Computed values

A (10-11)-oriented surface of ordered Hf0.25Zr0.75N (R-3m) (terminated by a half layer of Zr over N, Zr, N and Hf) was studied in r2SCAN meta-GGA, where its work function equals 3.83 eV.